Q: What does WC give for the (100) surface of Au4Ag5In in C2/m (21.7 Å film) (remark: doubtful)?
A: The density of states N(E) averaged over approximately EF ± 0.2 eV is 0.251 states/eV per atom.

Task: estimate the DFT-LDA result for Cu3Ge2Sc3Si in P31m, No. 157.
Answer: density of states N(E) averaged over approximately EF ± 0.4 eV 0.251 states/eV per atom